DFT results

## NaBr (100)/AgBr (100)
r²SCAN+rVV10 results
work of separation: 0.565 J/m²
shortest distance across: 2.93 Å
interface dipole: -0.509 eV

## Al (100)/La2SiO5 (010) stack, coincidence cell 4
r²SCAN+rVV10 with HSE06 band edges results
remark: this method failed a lab check: a barrier's change between two metals on one substrate
electron barrier: 2.18 eV
hole barrier: 4.06 eV

## P6222 NbSi2(10-10) on Pm-3m CoAl(110), fit 2
r²SCAN+rVV10 results
work of separation: 3.43 J/m²
shortest distance across: 2.19 Å
contact potential: -0.435 eV

## Ta4AlC3 (0001)/SnO2 (100)
r²SCAN+rVV10 results
remark: this method failed a lab check: work of separation
work of separation: 4.03 J/m²

## PtSeTe on HfS2
HSE06 with r²SCAN's spin-orbit shift results
remark: unreliable, as it has next to no gap
calculated lower sheet's gap: 2.01 eV
calculated upper sheet's gap: 1.13 eV

## FePt (001)/SiGe (110)
r²SCAN+rVV10 results
shortest distance across: 2.35 Å
interface dipole: -0.354 eV

## cubic ZnS (110)/Dy2O3 (110) heterojunction
r²SCAN+rVV10 with HSE06 band edges results
remark: 4f levels left out
valence offset (film less substrate): 1.70 eV
conduction offset (film less substrate): -0.388 eV

## cobalt gallium germanide Co6GaGe (P4/mmm), double counting: fixed, kelvin: 600
r²SCAN+DMFT at 600 K with a fixed double counting, paramagnetic results
paramagnet's gap by DMFT: 0.0 eV

## Ge/Ge0.96875Sn0.03125 on Ge0.96875Sn0.03125(001)
HSE06 + SOC results
electron barrier from the first layer into the second: -0.0459 eV
hole barrier from the first layer into the second: -0.0173 eV
calculated first layer's gap: 0.665 eV
calculated second layer's gap: 0.601 eV

## 1L-BiOCl on a Nb (100) electrode
r²SCAN+rVV10 results
remark: the sheet didn't stay whole
unrelaxed work of separation: 1.10 J/m²
spacing: 2.23 Å
work function of the contact: 3.85 eV
change of vacuum level on adding the sheet: 0.287 eV

## monoclinic BiVO4 (010)/BaTiF6 (10-10) heterojunction
r²SCAN+rVV10 with HSE06 band edges results
valence offset (film less substrate): 2.92 eV
conduction offset (film less substrate): -0.575 eV

## Ti3Al (10-10)/AlSb (110)
r²SCAN+rVV10 results
shortest distance across: 2.54 Å
interface dipole: -0.0683 eV

## BaSe3 (100)/BaF2 (111)
r²SCAN+rVV10 results
work of separation: 0.534 J/m²
shortest distance across: 2.51 Å
interface dipole: 0.959 eV

## ZrSi (001)/Sc2S3 (001)
r²SCAN+rVV10 results
remark: this method failed a lab check: work of separation
work of separation: 1.74 J/m²

## Cd3W on amorphous Al2O3
r²SCAN with HSE06 band edges results
remark: a learned potential made the glass; doubtful
hole barrier: 4.55 eV

## AuZn (100)/Ba2HfS4 (001)
r²SCAN+rVV10 results
remark: this method failed a lab check: work of separation
work of separation: 1.00 J/m²

## AuW–amorphous HfO2 interface
DFT-r2SCAN results
remark: a learned potential made the glass; this method failed a lab check: effective work function on HfO₂
effective work function: 4.49 eV

## LaScO3/CaHfO3 on KTaO3(001)
a dielectric-dependent hybrid + SOC results
remark: this method failed a lab check: barrier for electrons
electron barrier from the first layer into the second: -0.0122 eV

## F-43m BN(110) on P-3m1 CaO2H2(0001)
r²SCAN+rVV10 results
work of separation: 0.350 J/m²
shortest distance across: 1.96 Å
interface dipole: 0.563 eV

## MgO (100)/LiB3O5 (100) heterojunction
r²SCAN+rVV10 with HSE06 band edges results
valence offset (film less substrate): 1.79 eV
conduction offset (film less substrate): 0.0652 eV

## 1L-Bi2Te2Se/1L-PbI2
r²SCAN+rVV10 with HSE06 band edges results
electron barrier from the lower sheet into the upper: -0.713 eV

## SrAl4O7 (100)/hexagonal MoTe2 (0001) heterojunction
r²SCAN+rVV10 with HSE06 band edges results
valence offset (film less substrate): -1.47 eV
conduction offset (film less substrate): 2.92 eV

## Ir (111) on α-cristobalite-structured SiO2 (101)
r²SCAN+rVV10 results
spacing: 2.41 Å

## bilayer Bi2SeS2
r²SCAN+rVV10 results
remark: this method failed a lab check: work of separation
work of separation: 0.272 J/m²

## P21/m HfTe3(001) on P4/nmm LaCuOS(102)
r²SCAN+rVV10 results
shortest distance across: 3.45 Å
interface dipole: 1.03 eV

## Bi(0001) on SnO2(110) (rutile structure)
r²SCAN+rVV10 results
remark: this method failed a lab check: a work of adhesion's change between two substrates
work of separation: 0.690 J/m²
work of adhesion (at most twice the metal's surface energy): 0.622 J/m²
contact angle: 0 degrees

## calcium tin oxide Ca2Sn3O8 (C2/m)
DFT-HSE06 results
remark: or more
least vertical distance from the electrons' band to the next, near its edge, in HSE06: 3 eV

## P63/mmc Hf2S(0001) on Cmc21 Mg2PN3(100)
r²SCAN+rVV10 with HSE06 band edges results
remark: this method failed a lab check: a barrier's change between two metals on one substrate
electron barrier: 2.33 eV
hole barrier: 2.82 eV

## Ca3Ti2O7 (100)/SrBi2Ta2O9 (100)
r²SCAN+rVV10 results
shortest distance across: 2.30 Å
interface dipole: -3.20 eV

## CdS (10-10) covered by Au
DFT-r2SCAN results
interface energy: 0.776 J/m²

## Bi2TeO5 (100)/GaAs (100) heterojunction, coincidence cell 2
r²SCAN+rVV10 with HSE06 band edges results
valence offset (film less substrate): -2.38 eV
conduction offset (film less substrate): -0.603 eV

## MgB2 (10-11)/V (110), coincidence cell 2
r²SCAN+rVV10 results
work of separation: 4.51 J/m²
shortest distance across: 2.19 Å
contact potential: -1.38 eV